Calculated properties

triclinic Ni4 Pd1 Sn1 in No. 2; r2SCAN; mass density 10.04 g/cc; ⟨d_NN⟩ 2.552 Å; mean Pd–neighbor distance (12 nearest neighbors) 2.614 Å
hexagonal Mg15 Si1 in No. 187, neutral Mg monovacancy (V_Mg) (site 3 of 5), 48-atom cell, Si-rich; OFR2 (remark: doubtful: it includes the strain energy of another functional's geometry); defect formation enthalpy ΔH_f 0.8 eV
(100) tetragonal Hf1 Ni1 Ru1 Si2 surface in No. 119, 7.6 Å film; LDA (remark: doubtful: it includes the strain energy of another functional's geometry); surface formation energy 2.6 J/m2
(10-10) trigonal Ag2 Mg6 Rh1 surface in No. 164, 8.0 Å film; r2SCAN; surface formation energy 1.0 J/m2
Y2GaTe in Cmcm, (001) surface, 8.2 Å film; HSE06; D(E) averaged from about 0.2 eV below to about 0.2 eV above E_F 0.616 states/eV per atom
TiVMoCo in P4mm, (110) surface, 4.3 Å film; LDA; theoretical band gap 0.0 eV
monoclinic Br4 Hg1 Pb2 in No. 12; SOGGA; hole effective mass (harmonic mean over directions) 0.412 m_e
PdW15 in Cmmm, middle pair; PBEsol (remark: doubtful); pair interaction energy (negative = attractive) -0.109 eV
In4Sn in C2/m; vdW-DF3-opt1; D(E) averaged from about 0.4 eV below to about 0.4 eV above E_F 0.474 states/eV per atom
Pt3TeSe5 in R3; rVV10; cell volume per atom 23 A^3/atom
triclinic potassium germanium chloride (KGeCl3) in No. 2, neutral Cl monovacancy (V_Cl) (4-fold site), 30-atom cell; HSE06; theoretical largest gap near E_F 1.887 eV; theoretical HOMO-LUMO energy gap ΔE_HL 1.531 eV; total magnetization of the cell 1 Bohr magnetons; max. atomic spin moment m_s 0.222 Bohr magnetons
K2LaO6At in Fm-3m, (110) surface, 6.1 Å film; HSE06; ⟨d_NN⟩ 2.138 Å; film thickness (nucleus to nucleus) 5.283 Å; shortest interatomic distance 1.899 Å
trigonal Cd1 Pb2 Se3 in No. 164; HSE06; ΔE_f -0.6 eV per atom
tetragonal Al1 Pt9 Ta2 in No. 123, Ti dopant on a Ta site (Ti_Ta), 1 in 4; OFR2 (remark: doubtful: it includes the strain energy of another functional's geometry); substitution energy -1.3 eV
rhombohedral O4 V2 Zn1 in No. 160, neutral vanadium antisite on the Zn site (6-fold site), 28-atom cell; PBEsol (remark: doubtful: the cell isn't fully relaxed); D(E) averaged from about 0.4 eV below to about 0.4 eV above E_F 0.605 states/eV per atom; DOS spin polarization near E_F 71.11 %; total magnetization of the cell 18.69 Bohr magnetons; max. atomic spin moment m_s 1.697 Bohr magnetons
(10-10) hexagonal Ru5 Ta1 surface in No. 189, 8.2 Å film; PBEsol; work function 4.6 eV